{"formula": "hexagonal Co6AgP4", "sg": "No. 187", "xc": "r2SCAN", "electrons per atom (filled shells, Co 3d)": 8.0, "band centre from the Fermi level (filled shells, Co 3d) [eV]": -2.31, "electrons per atom (filled shells, Ag 4d)": 9.7, "band centre from the Fermi level (filled shells, Ag 4d) [eV]": -5.49, "electrons per atom (filled shells, P 3p)": 3.7, "band centre from the Fermi level (filled shells, P 3p) [eV]": -5.69}
{"formula": "rhombohedral AgSc(SeO4)2", "sg": "No. 148", "xc": "r2SCAN", "nearest neighbours (Se–O) [Å]": 1.62, "nearest neighbours (Sc–O) [Å]": 2.10, "nearest neighbours (Ag–O) [Å]": 2.91}
{"formula": "rhombohedral Ba3GdIrO6", "sg": "No. 167", "xc": "r2SCAN shifted to the HSE06 gap", "refractive index at 589 nm (across c)": 2.17, "refractive index at 589 nm (along c)": 2.33}
{"formula": "tetragonal YMgGa3", "sg": "No. 119", "xc": "r2SCAN", "states at the Fermi level per eV per atom of its element (Y 4d)": 1.00, "states at the Fermi level per eV per atom of its element (Ga 4s)": 0.13, "states at the Fermi level per eV per atom of its element (Ga 4p)": 0.28}